First-principles data

amorphous InGaZnO4 of low density (5.24 g/cm³), O atom (neighbours Ga at 1.84 Å (which has 4 O), Ga at 1.84 Å (4 O), In at 2.50 Å (5 O); 2.35 Å from the defect) at interstitial H (charge -1; as H on metal; nearest metals In at 1.8 Å, In at 1.9 Å, Zn at 2.6 Å, Ga at 2.8 Å and In at 3.4 Å) by HSE06 on r²SCAN geometries (remark: such values missed their lab check; a learned potential made the glass; usually not the lowest form at this charge; includes a lasting rearrangement of the glass) → quadrupole coupling C_Q of ¹⁷O 5.84 MHz, field-gradient asymmetry η 0.38
Li2AuSn in F-43m, r²SCAN geometry by r²SCAN + Boltzmann transport with a constant mean free path (remark: this method missed its lab check) → ordinary weak-field Hall coefficient at 295 K (negative if electron-like) 2.29 ×10⁻¹⁰ m³/C
OH-terminated m-ZrO2(-111) (4.5 bridging OH nm⁻²), surface Zr atom (bonded to 6 O, and to O of the adsorbate; 1.5 Å below the adsorbate-free surface's top heavy atom) beside the adsorbed product of the step (O)2Zr(C5H5)(NMe2)* + H2O → (O)2Zr(C5H5)(OH)* + HNMe2 (earlier: ZrCp(NMe2)3 binds at O-H and loses NMe2 as HNMe2, then the grafted group loses NMe2 as HNMe2 to another O-H), adsorbed at a surface density of 0.75 × 10¹⁴ per cm² by PBEsol ΔSCF on r²SCAN+rVV10 geometries (remark: its lab check passed, but had no case like this; its calibration, in a metal, may not carry over; the product may have lower forms; less sure for a transition metal in a compound) → core-level Zr 3d5/2 binding energy (from the vacuum level of the adsorbate-free surface, calibrated to one measured line) 185.82 eV
a-HfO2 (6.7 OH/nm²), reaction O-H* + HfCp(NMe2)3 → O-Hf(C5H5)(NMe2)2* + HNMe2 (HfCp(NMe2)3 = (cyclopentadienyl)tris(dimethylamido)hafnium) at a full inhibitor layer of hexanethiol (bound by HexSH + OH* → C6H13S* + H2O; 4.2 per nm²), 10 Pa gas pressure, 1.19 nm² cell by transition-state theory on optB88-vdW//r²SCAN+rVV10 (remark: not checked against measurements; from a constrained structure, not a true saddle; one patch of a glass that a learned potential made; the final products' energy is unknown; with estimated vibrations) → log10 of the net rate per site in s⁻¹, ignoring competing reactions (150 °C) -61.5, log10 of the net rate per site in s⁻¹, ignoring competing reactions (250 °C) -51.1, log10 of the net rate per site in s⁻¹, ignoring competing reactions (350 °C) -44.0